At the r²SCAN level, TiNb4S8 (P63/mmc) shows an average Bader charge of Ti of 1.76 e, an average Bader charge of Nb of 1.53 e and an average Bader charge of S of -0.99 e. According to r²SCAN, Fe2Rh4GaAl (No. 123) has an average Bader charge of Fe of 0.74 e, an average Bader charge of Rh of -1.00 e, an average Bader charge of Ga of 0.55 e and an average Bader charge of Al of 1.98 e. According to r²SCAN, CaIrF6 (No. 225) has an average Bader charge of Ca of 1.73 e, an average Bader charge of Ir of 2.24 e and an average Bader charge of F of -0.66 e. At the r2SCAN+rVV10 level, C6H14Cl3N2NaO8 (P-1) shows an average Bader charge of Na of 0.90 e, an average Bader charge of C of 0.67 e, an average Bader charge of O of -1.27 e, an average Bader charge of N of -1.31 e, an average Bader charge of H of 0.61 e and an average Bader charge of Cl of -0.21 e. According to r²SCAN, Sc6Rh5Al7 (P63/mcm) has an average Bader charge of Sc of 1.52 e, an average Bader charge of Rh of -3.29 e and an average Bader charge of Al of 1.04 e. According to r²SCAN, SrMg2Ag4 (I4/mmm) has an average Bader charge of Sr of 1.39 e, an average Bader charge of Mg of 1.46 e and an average Bader charge of Ag of -1.07 e. According to r²SCAN, Mn9Fe4Ga11 (No. 65) has an average Bader charge of Mn of 0.35 e, an average Bader charge of Fe of -0.03 e and an average Bader charge of Ga of -0.27 e. At the r2SCAN+U level, ZnNiScO4 (No. 15) shows an average Bader charge of Zn of 1.35 e, an average Bader charge of Ni of 1.43 e, an average Bader charge of Sc of 2.08 e and an average Bader charge of O of -1.22 e. At the r2SCAN+U level, MnOF (No. 166) shows an average Bader charge of Mn of 1.89 e, an average Bader charge of O of -1.11 e and an average Bader charge of F of -0.78 e. According to r²SCAN, Y2FeIn8 (No. 123) has an average Bader charge of Y of 1.47 e, an average Bader charge of Fe of -0.10 e and an average Bader charge of In of -0.35 e. At the r2SCAN+U level, KCr3O8 (No. 12) shows an average Bader charge of K of 0.91 e, an average Bader charge of Cr of 2.14 e and an average Bader charge of O of -0.92 e. At the r2SCAN+U level, Mn3Sn(PO4)6 (P1) shows an average Bader charge of Mn of 2.16 e, an average Bader charge of Sn of 2.81 e, an average Bader charge of P of 3.90 e and an average Bader charge of O of -1.36 e. According to r2SCAN+rVV10, C6HN2OS4 (No. 43) has an average Bader charge of C of 0.29 e, an average Bader charge of H of 0.07 e, an average Bader charge of O of -1.18 e, an average Bader charge of N of -1.34 e and an average Bader charge of S of 0.52 e. According to r²SCAN, Mg2Rh4AlGe (P4/mmm) has an average Bader charge of Mg of 1.61 e, an average Bader charge of Rh of -1.33 e, an average Bader charge of Al of 1.89 e and an average Bader charge of Ge of 0.22 e. At the r²SCAN level, Ta4Mo3Mn (No. 123) shows an average Bader charge of Ta of 0.60 e, an average Bader charge of Mo of -0.58 e and an average Bader charge of Mn of -0.67 e. At the r²SCAN level, La5Sn2Bi (I4/mcm) shows an average Bader charge of La of 1.06 e, an average Bader charge of Sn of -1.76 e and an average Bader charge of Bi of -1.81 e. According to r²SCAN, Eu3SiO6 (No. 36) has an average Bader charge of Eu of 1.94 e, an average Bader charge of Si of 3.29 e and an average Bader charge of O of -1.52 e. According to r2SCAN+rVV10, Sb2CNS3F11 (No. 2) has an average Bader charge of Sb of 3.39 e, an average Bader charge of C of 0.65 e, an average Bader charge of N of -1.37 e, an average Bader charge of S of 0.57 e and an average Bader charge of F of -0.70 e. At the r²SCAN level, Ti10GaSb5 (No. 97) shows an average Bader charge of Ti of 0.96 e, an average Bader charge of Ga of -1.27 e and an average Bader charge of Sb of -1.67 e. According to r²SCAN, YRh2 (No. 194) has an average Bader charge of Y of 1.65 e and an average Bader charge of Rh of -0.82 e. At the r²SCAN level, yttrium orthoaluminate (No. 74) shows an average Bader charge of Y of 2.23 e, an average Bader charge of Al of 2.60 e and an average Bader charge of O of -1.61 e. According to r²SCAN, Sr2Ga2Sn3 (No. 12) has an average Bader charge of Sr of 1.35 e, an average Bader charge of Ga of -0.35 e and an average Bader charge of Sn of -0.66 e. At the r²SCAN level, Mg2In2Ga15 (No. 166) shows an average Bader charge of Mg of 1.56 e, an average Bader charge of In of 0.24 e and an average Bader charge of Ga of -0.24 e. At the r²SCAN level, YCoSn2 (No. 63) shows an average Bader charge of Y of 1.59 e, an average Bader charge of Co of -0.65 e and an average Bader charge of Sn of -0.47 e.